First-principles data

Formula & Symmetry & Case & Theory & Remark & Result & measured \\
\hline
ordered YIn$_{0.5}$Al$_{0.5}$N$_{2}$ & #6 & neutral vacant Y site (VY) (site 1 of 2), 32-atom cell & HSEsol & doubtful & theoretical largest energy gap near the Fermi level 0.802 eV & - \\
AlICl6 & P21 & Te substituting for Cl (site 6 of 6), 1 in 24 & DSH & - & theoretical largest energy gap near the Fermi level 3.032 eV; theoretical energy gap between occupied and unoccupied states 3.032 eV; total spin magnetic moment of the cell 1 Bohr magnetons; largest local spin magnetic moment μ$_{spin}$ 0.520 Bohr magnetons & - \\
ZnWO$_{4}$ & #13 & - & DD-r²SCANH & - & theoretical largest energy gap near the Fermi level 5.048 eV; theoretical energy gap between occupied and unoccupied states 5.048 eV & - \\
Ba$_{2}$TlNbO$_{6}$ & #87 & Hg-for-Tl substitution (HgTl), 1 in 4 & HSE06 & doubtful: a missing or small moment may come from starting with too little spin, or none & theoretical largest energy gap near the Fermi level 2.457 eV; theoretical energy gap between occupied and unoccupied states 0.000 eV & - \\
chalcopyrite AgAlSe$_{2}$ & #122 & Pd-for-Ag substitution (PdAg), 1 in 10 & r²SCAN0 & - & theoretical largest energy gap near the Fermi level 2.892 eV; theoretical energy gap between occupied and unoccupied states 2.892 eV; total spin magnetic moment of the cell 1 Bohr magnetons; largest local spin magnetic moment μ$_{spin}$ 0.717 Bohr magnetons & undoped AgAlSe2 (chalcopyrite, I-42d): band gap 2.55 eV \\
Bi$_{4}$Ta$_{2}$O$_{11}$ & #2 & Cd-for-Bi substitution (CdBi) (site 3 of 4), 1 in 8 & DSH & - & theoretical largest energy gap near the Fermi level 2.416 eV; theoretical energy gap between occupied and unoccupied states 1.617 eV; total spin magnetic moment of the cell 1 Bohr magnetons; largest local spin magnetic moment μ$_{spin}$ 0.206 Bohr magnetons & - \\
BPSe$_{4}$ & #82 & neutral H interstitial (H$_{i}$), 30-atom cell & PBEsol & - & theoretical largest energy gap near the Fermi level 0.344 eV; theoretical energy gap between occupied and unoccupied states 0.025 eV & - \\
In$_{6}$TeS$_{2}$Se$_{3}$ & #8 & - & HSE06+D3(BJ) & - & theoretical largest energy gap near the Fermi level 1.266 eV; theoretical energy gap between occupied and unoccupied states 1.266 eV & - \\